rock-salt CrC; MACE-MPA-0 (machine-learned potential); volume: 8.1 Å³/atom
In1 N3 Sc2 (space group C2/m); WC; calculated band gap: 0.82 eV
Mo3 Pt1 Rh2 (space group P3m1); DFT-HSE06; calculated band gap: 0.00 eV
As2 B3 Ga1 Sb2 (space group Cm), -2% uniaxial strain along [010]; DFT-r2SCAN; volume: 17.8 Å³/atom